Simulation summary

| Compound | Symmetry | System | Theory | Remark | Enthalpy of formation [eV per atom] |
|---|---|---|---|---|---|
| Bi2Cd2SrBaH2 | P4mm, #99 | 1 + 1 superlattice | r²SCAN+D4 | - | -0.60 |
| Pt4NiCu3 intermetallic | P4/mmm, #123 | - | DFT (r2SCAN) | - | -0.15 |
| BiRh2SbS2 | P2_1, #4 | 4 + 4 superlattice | DFT (r2SCAN) | - | -0.58 |
| SrLiIn2Sn intermetallic | I4mm, #107 | - | hybrid DFT (HSE06) | - | -0.45 |
| strontium copper silicide SrCuSi2 | Cmcm, #63 | - | hybrid DFT (HSE06) | - | -0.32 |
| manganese ruthenium arsenide MnRuAs4 | P2/m, #10 | - | hybrid DFT (HSE06) | doubtful: it includes the strain energy of another functional's geometry | -0.31 |
| Sr2In2Sn3 | C2/m | - | rMS-RPBEl | doubtful: it includes the strain energy of another functional's geometry | -0.45 |
| BaSrMg6Ag4 intermetallic | Pmma, #51 | 2 + 2 superlattice | DFT (PBEsol) | - | -0.20 |
| Ga2Hf4BC | R3m, #160 | 1 + 1 superlattice | PET-OMat-S (machine-learned potential) | - | -0.60 |
| iridium gallium silicide IrGaSi | P2/c, #13 | 2 + 2 superlattice | PET-OMAD-S (machine-learned potential) | - | -0.53 |
| Ca2Sn2AsP | P4mm | - | DFT (r2SCAN) | - | -0.86 |
| yttrium scandium nitride YScN2 | P4/mmm, #123 | 3 + 3 superlattice | hybrid DFT (HSE06) | - | -1.95 |